crystal	symmetry	method	remark	result
orthorhombic AsGeN2Sr6	Pmn21	r²SCAN	the magnetic order is undecided	largest atomic moment 0.14 μB; magnetisation 0.02 T; size of the spin polarisation at Fermi level 38 %; lead of parallel spins over the best other order 1 meV per magnetic atom
trigonal Hg6N8Zr13	P-3m1	r²SCAN	-	bulk modulus 153 GPa